Crystal & Space group & Theory & Result & experimental value \\
\hline
cubic Zn$_{2}$GeO$_{3}$ & Fm-3c, No. 226 & r2SCAN & ρ 5.35 g cm⁻³; formation energy with respect to competing phases 150 meV per atom; cohesive energy (E$_{coh}$) 3.98 eV atom⁻¹ & - \\
cubic Co$_{4}$Ni$_{8}$CuZn$_{3}$ & Pm-3m, No. 221 & r2SCAN & ρ 8.92 g cm⁻³; formation energy with respect to competing phases 90 meV per atom; cohesive energy (E$_{coh}$) 4.04 eV atom⁻¹; DOS at the Fermi level 0.85 per eV per atom & - \\
triclinic KCo$_{3}$Ru$_{4}$O$_{12}$ & P-1, No. 2 & r2SCAN & ρ 5.77 g cm⁻³; formation energy with respect to competing phases 148 meV per atom; cohesive energy (E$_{coh}$) 4.86 eV atom⁻¹; DOS at the Fermi level 0.23 per eV per atom & - \\
orthorhombic Nb$_{2}$Mn$_{4}$Al$_{3}$C$_{3}$ & Cmcm, No. 63 & r2SCAN & ρ 6.03 g cm⁻³; formation energy with respect to competing phases 53 meV per atom; cohesive energy (E$_{coh}$) 5.29 eV atom⁻¹; DOS at the Fermi level 0.37 per eV per atom & - \\
triclinic HfSbSiSe$_{6}$ & P-1, No. 2 & r²SCAN+rVV10 & ρ 5.39 g cm⁻³; formation energy with respect to competing phases 75 meV per atom; cohesive energy (E$_{coh}$) 4.08 eV atom⁻¹ & - \\
tetragonal manganese aluminum (MnAl) & I4$_{1}$/amd, No. 141 & r2SCAN & ρ 4.88 g cm⁻³; cohesive energy (E$_{coh}$) 3.70 eV atom⁻¹; DOS at the Fermi level 0.361 per eV per atom & MnAl (τ (L1_0), P4/mmm): density = 5.2 g/cm³ \\
isokite (CaMg(PO$_{4}$)F) & - & r2SCAN & ρ 3.26 g cm⁻³; formation energy with respect to competing phases -6 meV per atom; cohesive energy (E$_{coh}$) 5.66 eV atom⁻¹ & density = 3.27 g/cm³ (isokite) \\
trigonal YHfSnN$_{3}$ & P3m1, No. 156 & r²SCAN+rVV10 & ρ 8.00 g cm⁻³; formation energy with respect to competing phases 189 meV per atom; cohesive energy (E$_{coh}$) 6.08 eV atom⁻¹ & - \\